Computed values

amorphous InGaZnO4, O atom (bonded to 2 In and 2 Ga; to 2 In and 1 Ga without the defect; 3.98 Å from the defect) at interstitial H (charge -1; as a hydroxyl; nearest metals Ga at 2.4 Å, Zn at 2.6 Å, In at 2.8 Å, Ga at 3.1 Å and Zn at 3.3 Å) by r2SCAN (remark: not checked against measurements; a learned potential made the glass; metals trap two of the electrons, and in HSE06 such forms are almost never as stable as charge +1; includes a lasting rearrangement of the glass; without the cell's charged background, about 0.2 eV higher per unit of positive charge; with the core hole its sign may differ) -> O 1s binding energy shift without final-state effects, relative to the O average in the defect-free film -0.53 eV, O 1s BE shift (initial state only, same atom, defective minus pristine) -0.03 eV